DFT results

compound	system	method	remark	result
freestanding Hf0.5Zr0.5O2 membrane with (110) faces and 8 cation layers, derived from the polar oIII polymorph (Pca2_1)	polar axis c, Hf and Zr in alternate planes, with 1 HCl taken up on each face per 37 Å² cell	PBEsol on r2SCAN+rVV10 geometries	not checked against measurements	surface energy (mean of both faces, relative to the crystal and free HCl at 0 K) 0.53 J m⁻²; total energy referenced to the bulk monoclinic (P21/c) crystal and isolated HCl molecules at T = 0 K 208.8 meV per cation; polymorph energy of the bulk from which the slab was cut, measured from the monoclinic (P21/c) bulk 55.8 meV per cation; energy of adsorption on the initially bare film, per HCl (negative when energetically favoured) -2.432 eV
unsupported (010) nanosheet comprising 6 cationic layers of antipolar Pbca-HfO2	indexed on a 10.0 × 5.2 × 5.0 Å cell, at +1.5% biaxial strain, bare	r2SCAN on r2SCAN+rVV10 geometries	not checked against measurements	surface energy (mean of both faces, relative to the equally strained crystal) 1.77 J m⁻²; ΔE vs. unstrained bulk m-phase (P21/c) 535.0 meV per cation; energy of the corresponding bulk at the same strain with respect to unstrained monoclinic (P21/c) bulk 57.3 meV per cation; size of the vacuum-level shift from one face to the other 0.00 eV
5-cation-layer free-standing (111) slab of cubic P-43m ZrO2	at -3% biaxial strain, bare, held to its symmetry	r2SCAN on r2SCAN+rVV10 geometries	not checked against measurements; keeps its phase only while its symmetry is held	surface energy (mean of both faces, relative to the equally strained crystal) 0.91 J m⁻²; ΔE vs. unstrained bulk m-phase (P21/c) 408.4 meV per cation; E_vac at the face with positive polarisation charge referenced to E_vac at the face with negative polarisation charge -0.50 eV
freestanding anatase-phase (I41/amd) TiO2 nanosheet with (101) faces and 2 cation layers	bare	PBEsol on r2SCAN+rVV10 geometries	not checked against measurements	surface energy (mean of both faces) 0.52 J m⁻²; size of the vacuum-level shift from one face to the other 0.00 eV